Computed values

Q: What does rev-vdW-DF2 give for cluster of 3 Pt atoms on Si(111) terminated by a single H on each top Si atom (lowest form found, including any reaction with the surface) (remark: the same calculation in r2SCAN+rVV10 missed its lab check; it reacts with the surface, and a lower structure may well be missing; the program warned about an electronic state)?
A: The binding energy per atom relative to free atoms (positive = bound) is 5.04 eV.

Q: What does HSE06+D3(BJ)//r2SCAN+rVV10 give for an adsorbed Rh cluster of 2 atoms on alpha-cristobalite SiO$_{2}$ (101) having 4.9 Si-CH$_{3}$ terminations per nm² (lowest form found, unreacted with the surface) (remark: the same calculation in r2SCAN+rVV10 missed its lab check; rests on an intact structure that is metastable against reacting with the surface)?
A: The binding energy per atom relative to free atoms (positive = bound) is 1.52 eV.

Q: What does DFT-PBEsol give for a supported Pt_5 cluster on bare α-Al$_{2}$O$_{3}$(0001) (lowest form found, unreacted with the surface) (remark: the same calculation in r2SCAN+rVV10 missed its lab check; the program warned about an electronic state)?
A: The binding energy per atom relative to free atoms (positive = bound) is 4.43 eV.

Q: What does rev-vdW-DF2 give for Ni cluster with 4 atoms on a free-standing MoS$_{2}$ single layer containing V_S at one in 16 top S sites (lowest form found, unreacted with the surface) (remark: the same calculation in r2SCAN+rVV10 missed its lab check; the program warned about an electronic state)?
A: The binding energy per atom relative to free atoms (positive = bound) is 3.83 eV.